Simulation summary

GeSi2N4 (Imma), neutral F interstitial, 28-atom cell, from the pure elements by SevenNet-l3i5 (machine-learned potential) → formation energy 0.3 eV
NaCl-type indium monotelluride, In(Te) (q = 0), 32-atom cell by PBE → density of states within about 0.4 eV of the Fermi energy 0.393 states/eV per atom
YPb3 (Pm-3m), (111) surface, 11.3 Å film by LDA → calculated band gap 0.0 eV [measured: bulk YPb3 (L1_2, Pm-3m): band gap 0 eV (a metal, no gap)]
ordered Sr₀.₅Ca₀.₅H₂, (010) slab, about 14 Å thick (on the ordered crystal's own axes), with Br for the outermost H by PBEsol → calculated band gap 3.0 eV
Si4Ge3C (P-43m), Bi substituting for Si, 1 in 16 by PET-OMAD-S (machine-learned potential) → substitutional energy 1.5 eV
ScSb3Se2Te4, Sn substituting for Sb (site 2 of 3) in a sheet, 1 in 6 by LDA → calculated largest energy gap near the Fermi level 0.673 eV, calculated energy separation between the highest filled and lowest empty states 0.000 eV
YSc3AlN5 (R3m), neutral N vacancy (site 3 of 5), 30-atom cell, from the pure elements by PBE → formation energy 2.6 eV
NbZrTi₂Si₄ (Pm, monoclinic), Ge(Si) (site 1 of 4), 25% Ge by PBE → density of states within about 0.4 eV of the Fermi energy 0.457 states/eV per atom
MnP-type CrP (Pnma), (001) surface, 8.9 Å film by SevenNet-l3i5 (machine-learned potential) → surface energy per unit area 1.9 J m-2
PtPd2 (P-3m1), Ni substituting for Pd (next to 12 Pd), 1 in 16 by r²SCAN+rVV10 (remark: doubtful: it includes the strain energy of another functional's geometry) → substitutional energy -0.2 eV
TaVNbWO₈ (Imm2, orthorhombic), (100) face, 10.0 Å film by WC (remark: doubtful: it includes the strain energy of another functional's geometry) → surface energy per unit area 1.3 J m-2
Ag₁₂Sn₃Sb (Pmm2, orthorhombic) by r²SCAN → density of states within about 0.4 eV of the Fermi energy 0.244 states/eV per atom
MgSn₅O₆ (Cm, monoclinic), V(O) (q = 0) (site 2 of 3), 36-atom cell by HSE06+D3(BJ)-ATM → calculated largest energy gap near the Fermi level 0.545 eV, calculated energy separation between the highest filled and lowest empty states 0.545 eV
ordered In₀.₅Ga₀.₅P₀.₅As₀.₅ (I2₁2₁2₁, orthorhombic) by HSEsol (remark: doubtful: it includes the strain energy of another functional's geometry) → alloy formation enthalpy from the P4̄m2 parent compounds In₂PAs and Ga₂PAs 8.429 meV atom⁻¹
Ru₂GaP (P2₁, monoclinic), (001) face, 9.7 Å film by PBEsol (remark: doubtful: it includes the strain energy of another functional's geometry) → surface energy per unit area 2.0 J m-2
1T-HfSe2 (P-3m1), sheet, 3 layers by r²SCAN+rVV10 → CBM depth below vacuum 5.1 eV